compound, space group, system, method, remark, result
V5B2Ge, "Fmmm, no. 69", "substitutional Zn on the Ge site, 1 in every 4 substituted", HSE06, -, electronic density of states near the Fermi level (within about 0.4 eV) 0.357 states/eV per atom
Mn2CoSb, F-43m, -, r2SCAN, doubtful: the cell may not be fully relaxed, electronic density of states near the Fermi level (within about 0.4 eV) 1.030 states/eV per atom; degree of spin polarisation around EF -60.22 %; largest local magnetic moment (spin contribution) 3.464 Bohr magnetons
SrMgCu2Ga2, "C2/m, no. 12", -, r2SCAN+SOC, -, electronic density of states near the Fermi level (within about 0.4 eV) 0.358 states/eV per atom
Mo, -, "Sr substitutional, 3.12% Sr doping", PBEsol, -, electronic density of states near the Fermi level (within about 0.4 eV) 0.622 states/eV per atom
Zr6RhAl2, "P-62m, no. 189", "neutral Al vacancy defect, supercell of 27 atoms", r2SCAN, -, electronic density of states near the Fermi level (within about 0.4 eV) 1.028 states/eV per atom
HfSbTe, C2/m, "neutral Sb vacancy, 30-atom cell", HSE06, -, electronic density of states near the Fermi level (within about 0.4 eV) 0.233 states/eV per atom
Co2HfSi2, "I4/mmm, no. 139", "substitutional In on the Si site, 1 in every 10 substituted", r2SCAN, -, electronic density of states near the Fermi level (within about 0.4 eV) 0.506 states/eV per atom
Hf3Ge, "P1, no. 1", "neutral Hf vacancy defect (next to 4 Ge), supercell of 32 atoms", HSE06, -, electronic density of states near the Fermi level (within about 0.4 eV) 0.656 states/eV per atom